Calculated properties

Q: What does ωB97M-V//ωB97X-D3(BJ) give for gaseous AsH2Me (name: methylarsine)?
A: The As 4p contribution to the hole orbital after ionisation without geometry relaxation is 66 %, the As 4s contribution to the hole orbital after ionisation without geometry relaxation is 14 %, the H 1s contribution to the hole orbital after ionisation without geometry relaxation is 10 %, the C 2p contribution to the hole orbital after ionisation without geometry relaxation is 8 % and the RMS radius of the orbital vacated by vertical ionization is 1.6 Å.

Task: estimate the ωB97M-V//ωB97X-D3(BJ) result for gaseous ZrF4(AsH3) (name: (arsine)tetrafluorozirconium).
Answer: As 4p contribution to the hole orbital after ionisation without geometry relaxation 60 %, F 2p contribution to the hole orbital after ionisation without geometry relaxation 14 %, H 1s contribution to the hole orbital after ionisation without geometry relaxation 11 %, As 4s contribution to the hole orbital after ionisation without geometry relaxation 10 % and RMS radius of the orbital vacated by vertical ionization 1.8 Å

Task: estimate the ωB97M-V//ωB97X-D3(BJ) result for gaseous As(vinyl) (name: vinylarsenic).
Answer: As 4p contribution to the hole orbital after ionisation without geometry relaxation 76 %, C 2p contribution to the hole orbital after ionisation without geometry relaxation 23 % and RMS radius of the orbital vacated by vertical ionization 1.9 Å

Task: estimate the ωB97M-V//ωB97X-D3(BJ) result for gaseous As(CF3)3 (name: tris(trifluoromethyl)arsine).
Answer: As 4p contribution to the hole orbital after ionisation without geometry relaxation 58 %, F 2p contribution to the hole orbital after ionisation without geometry relaxation 18 %, As 4s contribution to the hole orbital after ionisation without geometry relaxation 12 %, C 2p contribution to the hole orbital after ionisation without geometry relaxation 7 % and RMS radius of the orbital vacated by vertical ionization 1.8 Å

Task: estimate the ωB97M-V//ωB97X-D3(BJ) result for gaseous AsMe (name: methylarsenic).
Answer: As 4p contribution to the hole orbital after ionisation without geometry relaxation 94 %, H 1s contribution to the hole orbital after ionisation without geometry relaxation 4 % and RMS radius of the orbital vacated by vertical ionization 1.5 Å

Q: What does ωB97M-V//ωB97X-D3(BJ) give for gaseous AsH(vinyl) (name: hydrido(vinyl)arsenic)?
A: The As 4p contribution to the hole orbital after ionisation without geometry relaxation is 79 %, the C 2p contribution to the hole orbital after ionisation without geometry relaxation is 20 % and the RMS radius of the orbital vacated by vertical ionization is 1.8 Å.